Computed values

am-Al₂O₃ with 7.2 F per nm² of surface, ligand transfer F* + Ga(NMe2)3 → NMe2* + GaF(NMe2)2, which hands NMe2 to a top Al atom (originally bonded to 2 O and 2 F), lateral cell area of 1.11 nm² by r²SCAN+rVV10 (remark: one patch of a glass that a learned potential made; the surface is metastable, as it has a lower form) → interatomic N-Al distance in the activated complex (bond made by the reaction) 1.81 Å, interatomic Ga-F distance in the activated complex (bond made by the reaction) 2.11 Å, Ga-N separation at the saddle point (bond broken in the reaction) 2.90 Å, lower bound on the imaginary-mode wavenumber of the transition state 61 cm⁻¹